Computed values

a-InGaZnO4 (low density, 5.24 g/cc), Ga atom (neighbours O at 1.78, 1.84, 1.87 and 1.90 Å; nearest metal In at 2.98 Å; 2.31 Å from the defect) at interstitial H (charge +1; as a hydroxyl; nearest metals Ga at 2.3 Å, Zn at 2.6 Å, Zn at 2.8 Å, Ga at 3.3 Å and In at 3.5 Å)
functional: HSE06 on r2SCAN geometries
remark: such values missed their lab check; a learned potential made the glass
nuclear quadrupole coupling constant C_Q of ⁷¹Ga: 20.1 MHz
asymmetry parameter η of the electric field gradient tensor: 0.51

H-covered GaN(0001), reaction GaCl(g) + H* → GaHCl* (insertion in a surface bond) at a surface Ga atom, H on three top atoms in four, 1.05 nm² cell
functional: transition-state theory on ωB97M-V//r2SCAN+rVV10
remark: not checked against measurements
lg(r/s⁻¹) per free surface site, gas → TS, 1 Torr, 700 °C: -0.5
lg(r/s⁻¹) per free surface site, gas → TS, 1 Torr, 900 °C: 0.0
lg(r/s⁻¹) per free surface site, gas → TS, 1 Torr, 1100 °C: 0.3
log10(k/s⁻¹) from the adsorbed state at 700 °C: 1.9
log10(k/s⁻¹) from the adsorbed state at 900 °C: 3.8
log10(k/s⁻¹) from the adsorbed state at 1100 °C: 5.2